With rev-vdW-DF2, we obtain for Bi_2 cluster on Si(100)-(2×1) with H on both dimer atoms, one apiece (lowest-energy structure found, unreacted with the surface) (remark: the same calculation in r2SCAN+rVV10 missed its lab check) a binding energy per atom against free atoms (positive if bound) of 1.63 eV.
With r2SCAN+rVV10, we obtain for 5-atom In nucleus on a substrate-free MoS2 monolayer with one S vacancy for every 16 top S sites (lowest-energy structure found, unreacted with the surface) (remark: this method missed its lab check; the flat form isn't level) a binding energy per atom against free atoms (positive if bound) of 2.27 eV.